We ran r2SCAN on an O atom (bonded to 1 Ga and 3 Zn; 3.38 Å from the defect) at interstitial H (charge +1; as a hydroxyl; nearest metals Zn at 2.4 Å, In at 2.7 Å, In at 2.9 Å, Zn at 2.9 Å and In at 2.9 Å) in amorphous InGaZnO4 (remark: not checked against measurements; a learned potential made the glass; includes a lasting rearrangement of the glass; without the cell's charged background, about 0.2 eV higher per unit of positive charge; with the core hole its sign may differ) and found that its O 1s binding energy shift in the initial-state approximation, relative to the O mean in the pristine film is 0.12 eV and its initial-state contribution to the O 1s binding energy shift, referenced to the same atom with no defect present is -0.35 eV. We ran r2SCAN on an O atom (bonded to 1 In, 1 Ga and 2 Zn; 2.92 Å from the defect) at interstitial H (charge +1; as a hydroxyl; nearest metals Ga at 2.5 Å, Zn at 2.6 Å, In at 2.8 Å, In at 2.8 Å and In at 3.0 Å) in a-InGaZnO (In:Ga:Zn = 2:2:1) (remark: not checked against measurements; a learned potential made the glass; without the cell's charged background, about 0.2 eV higher per unit of positive charge; with the core hole its sign may differ) and found that its O 1s binding energy shift in the initial-state approximation, relative to the O mean in the pristine film is 0.22 eV and its initial-state contribution to the O 1s binding energy shift, referenced to the same atom with no defect present is 0.09 eV.